transition-state theory on HSE06-D3(BJ)//r2SCAN+rVV10 with a CCSD(T) cluster correction predicts that the etch step (*O)3Si(CH3) + H2O(g) → (*O)3Si(OH) + CH4(g) (H2O replacing CH3) on a-SiO₂ surface at a coverage of 4.1 Si-CH₃ nm⁻² (four-coordinate Si site, Si-O = 1.62/1.64/1.67 Å and Si-C = 1.85 Å in the initial state, 1.85 Å bond dissociates, 1.45 nm² periodic cell) (remark: r2SCAN+rVV10 missed its lab check on barriers; may include the release of crowding strain; one patch of a glass that a learned potential made; one site of one small amorphous model) has a log10 of the elementary-step rate per free surface site in s⁻¹ from the gas at p = 1 Torr and T = 25 °C of -31.3, a log10 of the elementary-step rate per free surface site in s⁻¹ from the gas at p = 1 Torr and T = 250 °C of -17.1, a log10 of the elementary-step rate per free surface site in s⁻¹ from the gas at p = 1 Torr and T = 600 °C of -9.3, a log10 of the elementary-step rate constant in s⁻¹ from the adsorbed state at T = 25 °C of -26.7, a log10 of the elementary-step rate constant in s⁻¹ from the adsorbed state at T = 250 °C of -10.6 and a log10 of the elementary-step rate constant in s⁻¹ from the adsorbed state at T = 600 °C of -2.1.
HSE06 ΔSCF on r2SCAN geometries gives a Zn atom (neighbours O at 1.91, 1.96, 2.00 and 2.08 Å; nearest metal Zn at 2.89 Å; 2.42 Å from the defect) at an O vacancy (charge +2; the missing O was bonded to 1 In, 1 Ga and 2 Zn; nearest metals In at 2.4 Å, Zn at 2.4 Å, Ga at 2.6 Å, Zn at 3.0 Å and Zn at 3.2 Å) in melt-quenched amorphous InGaZnO₄ (quench rate 270 K/ps) (remark: not checked against measurements; a learned potential made the glass; without the cell's charged background, about 0.2 eV higher per unit of positive charge) a core-electron binding energy shift ΔCEBE of Zn 2p from the Zn mean in the defect-free film of 0.28 eV.
transition-state theory on rev-vdW-DF2//r2SCAN+rVV10 gives the reaction Hf(NEtMe)4 → Hf(NEtMe)3* + NEtMe* (Hf(NEtMe)4 = tetrakis(ethylmethylamido)hafnium) at a full inhibitor layer of butanethiol (bound by BuSH → C4H9S* + ½ H2; 5.7 per nm²), less one molecule per cell, on pristine Ru(0001) (supercell area 1.57 nm², p_gas = 10 Pa) (remark: not checked against measurements; from a constrained structure, not a true saddle; the final products' energy is unknown; with estimated vibrations) a log10(net TOF / s⁻¹) at 150 °C, without competing reactions of -65.4, a log10(net TOF / s⁻¹) at 250 °C, without competing reactions of -54.2 and a log10(net TOF / s⁻¹) at 350 °C, without competing reactions of -46.6.
HSE06-D3(BJ)//r2SCAN+rVV10 gives the reaction [C6H6N]* + Ru(tmm)(CO)3 → [C6H6N]Ru(tmm)(CO)2* + CO (Ru(tmm)(CO)3 = tricarbonyl(trimethylenemethane)ruthenium) at a full inhibitor layer of aniline (bound by aniline + OH* → C6H6N* + H2O; 4.2 per nm²), less one molecule per cell, on amorphous HfO₂ with 6.7 OH/nm² (slab cell with a surface area of 1.19 nm²) (remark: not checked against measurements; from a constrained structure, not a true saddle; one patch of a glass that a learned potential made) a transition-state energy relative to the separated reactants of 1.96 eV and an activation energy from the adsorbed state of 2.50 eV.